| crystal | system | functional | remark | result |
|---|---|---|---|---|
| Ni in place of one Ir atom 2.3 Å below the Al/Ir-terminated IrAl(110) surface | - | RPBE on rescaled rev-vdW-DF2 geometries | the same calculation in rev-vdW-DF2 missed its lab check on pure metals | energy change on replacing one Ir with Ni (solid Ir and ferromagnetic solid Ni reservoirs) 0.48 eV; segregation energy relative to the equivalent site 4.4 Å below the surface (negative if this site is favored) -0.25 eV |
| substitutional molybdenum impurity on a host site 2.2 Å below the stepped (211) face of iridium | - | BEEF-vdW on rescaled rev-vdW-DF2 geometries | the same calculation in rev-vdW-DF2 missed its lab check on pure metals | ΔE<sub>sub</sub> (Mo from Mo(s), Ir to Ir(s)) -1.34 eV; segregation energy relative to the equivalent site 4.6 Å below the surface (negative if this site is favored) -0.28 eV |
| Sb in place of one Si atom 0.6 Å below the Si-terminated C54-TiSi2(111) surface | axes a < b < c, Sb relaxes off the site | BEEF-vdW on rescaled rev-vdW-DF2 geometries | the same calculation in rev-vdW-DF2 missed its lab check on pure metals; the clean surface is partly reconstructed | Sb-on-Si defect formation energy E<sub>f</sub> (chemical potentials: gas-phase SbH<sub>3</sub> − 3/2 H<sub>2</sub> for Sb, elemental solid for Si) -1.55 eV; segregation energy relative to the equivalent site 4.4 Å below the surface (negative if this site is favored) -1.54 eV |
| Al in place of one Mo atom in the top plane of the stepped Mo(321) surface | - | BEEF-vdW on rescaled rev-vdW-DF2 geometries | the same calculation in rev-vdW-DF2 missed its lab check on pure metals | ΔE<sub>sub</sub> (Al from Al(s), Mo to Mo(s)) -1.41 eV; segregation energy relative to the equivalent site 4.0 Å below the surface (negative if this site is favored) -0.88 eV |
| Ta_Al in Al<sub>3</sub>Ta(110) (Al termination, depth 5.3 Å) | - | RPBE on rescaled rev-vdW-DF2 geometries | the same calculation in rev-vdW-DF2 missed its lab check on pure metals | ΔE<sub>sub</sub> (Ta from Ta(s), Al to Al(s)) 1.30 eV |
| Si_Rh in Rh(110) (site depth 4.0 Å) | - | RPBE on rescaled rev-vdW-DF2 geometries | the same calculation in rev-vdW-DF2 missed its lab check on pure metals | ΔE<sub>sub</sub> (Si from Si(s), Rh to Rh(s)) -1.39 eV; segregation energy relative to the equivalent site 5.2 Å below the surface (negative if this site is favored) -0.04 eV |
| C_Sc in ScSi(010) (Sc termination, depth 4.8 Å) | axes c < a < b, C relaxes off the site | r2SCAN+rVV10 on rescaled rev-vdW-DF2 geometries | the same calculation in rev-vdW-DF2 missed its lab check on pure metals; run without spin, though it may be magnetic; metastable, as the impurity lies lower away from the site | formation energy of substitutional C at the Sc site with respect to CH<sub>4</sub>(g) − 2 H<sub>2</sub>(g) and Sc(s) 6.36 eV |
| substitutional Ni atom in the top layer of Ta(110) | - | r2SCAN+rVV10 on rescaled rev-vdW-DF2 geometries | the same calculation in rev-vdW-DF2 missed its lab check on pure metals | energy change on replacing one Ta with Ni (solid Ta and ferromagnetic solid Ni reservoirs) -0.30 eV; segregation energy relative to the equivalent site 4.6 Å below the surface (negative if this site is favored) -0.41 eV |
| substitutional P at the Ru site 2.1 Å below the Al/Ru-terminated RuAl(110) surface | - | r2SCAN+rVV10 on rescaled rev-vdW-DF2 geometries | the same calculation in rev-vdW-DF2 missed its lab check on pure metals; the slab may have a lower magnetic state | P-on-Ru defect formation energy E<sub>f</sub> (chemical potentials: gas-phase PH<sub>3</sub> − 3/2 H<sub>2</sub> for P, elemental solid for Ru) 0.21 eV; segregation energy relative to the equivalent site 4.2 Å below the surface (negative if this site is favored) -0.69 eV |
| P_Mo in MoSi<sub>2</sub>(112) (tetragonal, Si-terminated, site depth 1.1 Å) | P moves off-site on relaxation | BEEF-vdW on rescaled rev-vdW-DF2 geometries | the same calculation in rev-vdW-DF2 missed its lab check on pure metals | P-on-Mo defect formation energy E<sub>f</sub> (chemical potentials: gas-phase PH<sub>3</sub> − 3/2 H<sub>2</sub> for P, elemental solid for Mo) 2.22 eV; segregation energy relative to the equivalent site 5.0 Å below the surface (negative if this site is favored) -2.24 eV |
| Mg_W in W(110) (site depth 4.4 Å) | - | BEEF-vdW on rescaled rev-vdW-DF2 geometries | the same calculation in rev-vdW-DF2 missed its lab check on pure metals | ΔE<sub>sub</sub> (Mg from Mg(s), W to W(s)) 1.26 eV |
| arsenic replacing one aluminum atom in the outermost layer of the (110) surface of CoAl terminated by aluminum and cobalt | - | BEEF-vdW on rescaled rev-vdW-DF2 geometries | the same calculation in rev-vdW-DF2 missed its lab check on pure metals | As-on-Al defect formation energy E<sub>f</sub> (chemical potentials: gas-phase AsH<sub>3</sub> − 3/2 H<sub>2</sub> for As, elemental solid for Al) -0.92 eV; segregation energy relative to the equivalent site 4.1 Å below the surface (negative if this site is favored) -1.66 eV |